Computed values

GaCuSeS [Cc]
functional: r²SCAN
K/μ: 2.16
longitudinal sound velocity: 4.97 km s⁻¹
shear-wave speed c_s: 2.66 km s⁻¹
Debye sound velocity v_D: 2.97 km s⁻¹
Debye temperature: 325 K
amorphous limit of the lattice thermal conductivity: 0.77 W m⁻¹ K⁻¹

Pd5SrTe2 [Immm]
functional: r²SCAN
remark: metallic, and in good metals electrons carry most of the heat
K/μ: 5.73
longitudinal sound velocity: 3.68 km s⁻¹
shear-wave speed c_s: 1.38 km s⁻¹
Debye sound velocity v_D: 1.57 km s⁻¹
Debye temperature: 171 K
amorphous limit of the lattice thermal conductivity: 0.48 W m⁻¹ K⁻¹

InMn4Hf [F-43m]
functional: r²SCAN
remark: metallic, and in good metals electrons carry most of the heat
K/μ: 0.95
longitudinal sound velocity: 4.13 km s⁻¹
shear-wave speed c_s: 2.73 km s⁻¹
Debye sound velocity v_D: 2.99 km s⁻¹
Debye temperature: 353 K
amorphous limit of the lattice thermal conductivity: 0.84 W m⁻¹ K⁻¹

KCuPuS3 [Cmcm]
functional: r²SCAN
K/μ: 1.91
longitudinal sound velocity: 3.39 km s⁻¹
shear-wave speed c_s: 1.88 km s⁻¹
Debye sound velocity v_D: 2.10 km s⁻¹
Debye temperature: 217 K
amorphous limit of the lattice thermal conductivity: 0.48 W m⁻¹ K⁻¹